DFT results

At the r²SCAN level, Sn<sub>5</sub>GaNiLa<sub>2</sub> (Amm2) shows a formation energy of -0.6 eV atom⁻¹. According to r2SCAN+rVV10, gamma-In2Se3 (P61) has a formation energy of -0.7 eV atom⁻¹. Experiment gives In2Se3 (SOL-A) a formation enthalpy of -78 kcal/mol, or -0.676 eV/atom (298 K). According to r2SCAN+rVV10, LiTlSe (P4/nmm) has a formation energy of -0.9 eV atom⁻¹. According to r²SCAN, M′-neodymium orthotantalate has a formation energy of -3.5 eV atom⁻¹. At the HSE06 level, Ga<sub>2</sub>MgGeN<sub>4</sub> (Pmn2<sub>1</sub>) shows a formation energy of -0.6 eV atom⁻¹. At the r²SCAN level, RuCo<sub>5</sub> (Amm2) shows a formation energy of 0.1 eV atom⁻¹. According to r2SCAN+rVV10, MgBaGe (P4/nmm) has a formation energy of -0.7 eV atom⁻¹. According to r²SCAN, Al<sub>2</sub>Cu<sub>4</sub>Ti<sub>3</sub> (I4/mmm) has a formation energy of -0.2 eV atom⁻¹. According to r2SCAN+rVV10, IrTh<sub>3</sub>Te<sub>2</sub> (P4/mmm) has a formation energy of -1.0 eV atom⁻¹. At the r²SCAN level, Sc3AlB4 (P-6m2) shows a formation energy of -0.7 eV atom⁻¹. According to r2SCAN+rVV10, Tl<sub>3</sub>GeTe<sub>3</sub> (P-1) has a formation energy of -0.3 eV atom⁻¹. At the HSE06 level, NaLuS<sub>2</sub> (sodium lutetium sulfide) (R-3m) shows a formation energy of -2.0 eV atom⁻¹. At the r²SCAN level, Mg<sub>6</sub>Ba<sub>2</sub>Si<sub>3</sub> (P-62m) shows a formation energy of -0.3 eV atom⁻¹. According to r2SCAN+rVV10, spinel zinc aluminum sulfide has a formation energy of -1.2 eV atom⁻¹. According to r²SCAN, Ta<sub>2</sub>Ti<sub>2</sub>C<sub>3</sub> (C2/m) has a formation energy of -0.8 eV atom⁻¹. At the r²SCAN level, MgGaAlS4 (Pnma) shows a formation energy of -1.2 eV atom⁻¹. According to r²SCAN, Sn<sub>3</sub>Mg<sub>2</sub>O<sub>8</sub> (P6<sub>3</sub>mc) has a formation energy of -2.1 eV atom⁻¹. According to r2SCAN+rVV10, Pd<sub>3</sub>Re (C2/m) has a formation energy of 0.0 eV atom⁻¹. According to r2SCAN+rVV10, La<sub>2</sub>OSe<sub>2</sub> (P2<sub>1</sub>/c) has a formation energy of -2.9 eV atom⁻¹. At the r²SCAN level, NiMgP (Pnma) shows a formation energy of -0.7 eV atom⁻¹. According to r²SCAN, AlCuOSe (P4/nmm) has a formation energy of -1.2 eV atom⁻¹. At the rev-vdW-DF2 level, Sn<sub>2</sub>Bi<sub>2</sub>S<sub>5</sub> (Pnma) shows a formation energy of -0.5 eV atom⁻¹. At the r²SCAN level, CoCu<sub>2</sub>YBa<sub>2</sub>O<sub>7</sub> (Ima2) shows a formation energy of -2.2 eV atom⁻¹. At the r2SCAN+rVV10 level, 24R-carborundum (R3m) shows a formation energy of -0.3 eV atom⁻¹. In experiments on SiC (phase not stated), the formation enthalpy is -66.2 kJ/mol (298 K).